We ran PBEsol ΔSCF on r2SCAN+rVV10 geometries on a C atom (bonded to 3 H and Al) of intact adsorbed AlHMe2 on hydroxylated m-HfO<sub>2</sub>(-111) slab with 2.3 singly coordinated and 2.3 bridge-bonded OH groups per nm² of surface (coverage 0.76 × 10¹⁴ cm⁻²) (remark: not checked against measurements; a bond of the surface opens) and found that its core-level C 1s binding-energy shift (relative to C bonded to 3 H and Al in gaseous AlHMe2) is -1.88 eV.
When the band of the Ga-O stretch of O bonded to Ga and Si (one mode per cell) at the reacting site before the step O-H* + O-SiH2(NHtBu)* → (O)2SiH2* + tBuNH2 (earlier: SiH2(NHtBu)2 binds at O-H and loses NHtBu as tBuNH2) on amorphous InGaZnO<sub>4</sub> with 6.9 OH/nm² (cell covering 1.2 square nanometres) is calculated with PBEsol (remark: not checked against measurements; one small patch, and a learned potential made the glass; rough, from few k-points), the infrared intensity (per cell, summed over both in-plane directions) is 53 km/mol.
When an O atom (bonded to 3 Ga at 1.86 to 1.88 Å) (the highest in coupling of 3 such) in a-Ga-Zn-O (cation ratio Ga:Zn = 2:1) (defect-free quenched configuration #8) is calculated with LAK on r2SCAN geometries (remark: such values missed their lab check; a learned potential made the glass), the quadrupole coupling C_Q of ¹⁷O is 5.48 MHz.
When a single Ti adatom on monolayer h-BN is calculated with PBEsol (remark: the same calculation in r2SCAN+rVV10 missed its lab check on metal adatoms), the adsorption energy from the free atom (negative if bound) is -1.124 eV.